Computed values

| Compound | Space group | Case | Method | Remark | Result |
|---|---|---|---|---|---|
| hexagonal LiZn<sub>3</sub> | P6<sub>3</sub>/mmc, #194 | - | r2SCAN+D4 | - | electronic DOS in a window of about ±0.2 eV centered on the Fermi energy 0.231 states/eV per atom |
| (110) orthorhombic PtPdZn<sub>2</sub> surface | Pmmm, #47 | 8.7 Å thick film | GGA-PBEsol | - | electronic DOS in a window of about ±0.2 eV centered on the Fermi energy 0.314 states/eV per atom |
| (001) alpha-MoGe<sub>2</sub> surface | - | 8.5 Å thick film | GGA-PBE | - | electronic DOS in a window of about ±0.2 eV centered on the Fermi energy 0.480 states/eV per atom |
| monoclinic NbWS<sub>2</sub>Se<sub>2</sub> | Cm, #8 | 2D form, 1L nanosheet | optB88-vdW | - | electronic DOS in a window of about ±0.2 eV centered on the Fermi energy 0.561 states/eV per atom |
| (110) cubic NiH surface | Fm-3m, #225 | 21.1 Å thick film | revPBE | doubtful | electronic DOS in a window of about ±0.2 eV centered on the Fermi energy 0.521 states/eV per atom |
| (110) cubic Li<sub>2</sub>AgGe surface | Fm-3m, #225 | 8.7 Å thick film | r²SCAN | - | electronic DOS in a window of about ±0.2 eV centered on the Fermi energy 0.369 states/eV per atom |
| monoclinic ordered ZrSi<sub>1.5</sub>Ge<sub>0.5</sub> | C2, #5 | - | GGA-PBE | - | electronic DOS in a window of about ±0.2 eV centered on the Fermi energy 0.343 states/eV per atom |
| PtNiSi<sub>2</sub> | - | (010)-cut slab, ~11 Å thick, indexed on the ordered crystal's axes, outermost Si replaced by Ge | GGA-PBEsol | - | electronic DOS in a window of about ±0.2 eV centered on the Fermi energy 0.389 states/eV per atom |
| trigonal HfZrCN | P3m1, #156 | - | r²SCAN | - | electronic DOS in a window of about ±0.2 eV centered on the Fermi energy 0.287 states/eV per atom; average Fermi velocity 5.532 10⁵ m/s |
| (010) orthorhombic W<sub>2</sub>MoSi<sub>6</sub> surface | Fmmm, #69 | 7.9 Å thick film | GGA-PBE | - | electronic DOS in a window of about ±0.2 eV centered on the Fermi energy 0.590 states/eV per atom |
| (10-10) δ′-NbN surface | P6<sub>3</sub>/mmc, #194 | 5.1 Å thick film | r²SCAN | - | electronic DOS in a window of about ±0.2 eV centered on the Fermi energy 0.677 states/eV per atom |
| (110) orthorhombic TaTiSi<sub>4</sub> surface | F222, #22 | 6.2 Å thick film | GGA-PBEsol | - | electronic DOS in a window of about ±0.2 eV centered on the Fermi energy 0.664 states/eV per atom |
| Janus PtSSe | - | - | MS2 | doubtful | electronic DOS in a window of about ±0.2 eV centered on the Fermi energy 0.100 states/eV per atom |
| orthorhombic CoAuInBi | Pmn2<sub>1</sub>, #31 | - | GGA-PBEsol | - | electronic DOS in a window of about ±0.2 eV centered on the Fermi energy 0.593 states/eV per atom |
| (010) monoclinic CaLaCu<sub>4</sub>Ge<sub>4</sub> surface | C2/m, #12 | 8.4 Å thick film | GGA-PBE | - | electronic DOS in a window of about ±0.2 eV centered on the Fermi energy 0.437 states/eV per atom |
| (110) CsCl-type RuSi surface | - | 16.6 Å thick film | DFT-LDA | doubtful | electronic DOS in a window of about ±0.2 eV centered on the Fermi energy 0.318 states/eV per atom |
| (110) B2 CoFe surface | - | 4.0 Å thick film | GGA-PBE | - | electronic DOS in a window of about ±0.2 eV centered on the Fermi energy 0.740 states/eV per atom; spin polarization P close to the Fermi level -55.18 %; largest atomic spin magnetic moment 2.897 μ_B |
| rammelsbergite (NiAs2) | Pnnm | (100) surface, 4.7 Å film | r²SCAN | - | electronic DOS in a window of about ±0.2 eV centered on the Fermi energy 0.574 states/eV per atom |
| (010) orthorhombic TaNb<sub>2</sub>C<sub>3</sub> surface | Immm, #71 | 6.7 Å thick film | r²SCAN | doubtful: the k-mesh, or the interpolation on it, may be too coarse | electronic DOS in a window of about ±0.2 eV centered on the Fermi energy 0.372 states/eV per atom |
| (100) monoclinic PtCu<sub>5</sub> surface | C2/m, #12 | 20.9 Å thick film | GGA-PBEsol | - | electronic DOS in a window of about ±0.2 eV centered on the Fermi energy 0.349 states/eV per atom |
| orthorhombic TiNiSi | Pnma | (001) surface, 7.0 Å film | DFT-LDA | - | electronic DOS in a window of about ±0.2 eV centered on the Fermi energy 1.031 states/eV per atom |
| Co<sub>2</sub>Pd | - | (110)-cut slab, parent-cubic {100} orientation, thickness of about 7 Å, with replacement of the outermost palladium by silver | GGA-PBEsol | - | electronic DOS in a window of about ±0.2 eV centered on the Fermi energy 0.892 states/eV per atom; spin polarization P close to the Fermi level -64.92 %; largest atomic spin magnetic moment 1.855 μ_B |
| orthorhombic ordered W<sub>0.5</sub>Mo<sub>0.5</sub>Te<sub>2</sub> | Pmn2<sub>1</sub>, #31 | 2D form, 2-layer slab | r2SCAN+rVV10 | - | electronic DOS in a window of about ±0.2 eV centered on the Fermi energy 0.161 states/eV per atom |
| (010) monoclinic ordered Zr<sub>0.5</sub>Ti<sub>0.5</sub>Si<sub>0.5</sub>Ge<sub>0.5</sub> surface | P2<sub>1</sub>/m, #11 | 3.7 Å thick film | GGA-PBE | - | electronic DOS in a window of about ±0.2 eV centered on the Fermi energy 1.107 states/eV per atom |
| (100) tetragonal SrRu<sub>2</sub>As<sub>2</sub> surface | I4/mmm, #139 | 4.2 Å thick film | GGA-PBEsol | doubtful | electronic DOS in a window of about ±0.2 eV centered on the Fermi energy 0.726 states/eV per atom |
| TiMo3N2 | Imm2 | (100) surface, 4.2 Å film | GGA-PBE | doubtful | electronic DOS in a window of about ±0.2 eV centered on the Fermi energy 0.572 states/eV per atom |
| rhombohedral CdSiSeTe<sub>2</sub> | R3m, #160 | 2D form, 1L nanosheet | DFT-LDA | - | electronic DOS in a window of about ±0.2 eV centered on the Fermi energy 0.341 states/eV per atom |
| hexagonal WN | P-6m2, #187 | - | GGA-PBEsol | - | electronic DOS in a window of about ±0.2 eV centered on the Fermi energy 0.524 states/eV per atom; average Fermi velocity 6.976 10⁵ m/s |
| CoPt2Ni | Pmmm | (110) surface, 4.3 Å film | BLYP | - | electronic DOS in a window of about ±0.2 eV centered on the Fermi energy 1.522 states/eV per atom; spin polarization P close to the Fermi level -56.50 %; largest atomic spin magnetic moment 1.960 μ_B |
| Y<sub>3</sub>Ag<sub>2</sub> | - | (100)-cut slab, thickness of about 8 Å, with substitution of the outermost Ag by Au | GGA-PBE | - | electronic DOS in a window of about ±0.2 eV centered on the Fermi energy 1.355 states/eV per atom |
| (110) gamma''-FeN surface | - | 4.4 Å thick film | RPBE | doubtful | electronic DOS in a window of about ±0.2 eV centered on the Fermi energy 0.788 states/eV per atom |
| (100) tetragonal FeCoPd surface | I4mm, #107 | 7.0 Å thick film | AM05 | - | electronic DOS in a window of about ±0.2 eV centered on the Fermi energy 0.963 states/eV per atom; spin polarization P close to the Fermi level -65.04 %; largest atomic spin magnetic moment 3.166 μ_B |